Calculated properties

| formula | symmetry | case | functional | result |
|---|---|---|---|---|
| rock-salt cesium fluoride | - | -3% equibiaxial strain in (001) | GGA-PBEsol | lowest zone-centre optic mode frequency (negative when imaginary) 87.93 cm-1 |
| ZrGeC$_{2}$ | P3m1 | using the ZrSiC$_{2}$ cell parameters | r²SCAN+rVV10 | calculated direct gap E$_{g}$,dir 1.438 eV |
| AlHfC$_{2}$ | P$\bar{6}$m2 | - | PET-OMat-S (machine-learned potential) | lowest zone-centre optic mode frequency (negative when imaginary) 222.3 cm-1 |
| AuAgIn | F$\bar{4}$3m | - | GGA-PBEsol | bulk modulus B$_{0}$ 89 GPa |
| BeZnSe$_{2}$ | R3m | +0.5% equibiaxial strain in (0001) | PET-OMAD-S (machine-learned potential) | average lattice thermal conductivity at 300 K 22.15 W/(m·K); κ$_{lat}$ ⊥ c at 300 K 24.00 W/(m·K); c-axis lattice thermal conductivity at 300 K 18.47 W/(m·K); mean κ$_{lat}$ of the monoisotopic crystal at T = 300 K 24.41 W/(m·K) |
| ordered ScSb$_{0.25}$P$_{0.75}$ | Pm$\bar{3}$m | - | GGA-PBEsol | ρ 4.149 g cm⁻³; average nearest-neighbor distance ⟨d$_{NN}$⟩ 2.703 angstrom; unit-cell edge length a 5.405 angstrom; mean separation ⟨d⟩ between antimony and its 6 closest neighbors 2.703 angstrom; mean separation ⟨d⟩ between phosphorus and its 6 closest neighbors 2.703 angstrom |
| ordered Sn$_{0.5}$Ge$_{0.5}$ | P$\bar{3}$m1 | - | GGA-PBEsol | stiffness matrix element C13 31.23 GPa; stiffness matrix element C33 102.7 GPa; stiffness matrix element C44 21.09 GPa; isotropic Poisson ratio (VRH) 0.313; Vickers hardness (empirical model) 3.179 GPa; v$_{L}$ (polycrystal) 3.732 km s⁻¹ |
| NaNCO | R3m | 2.5 GPa | HSE06@PBE | calculated direct gap E$_{g}$,dir 6.237 eV |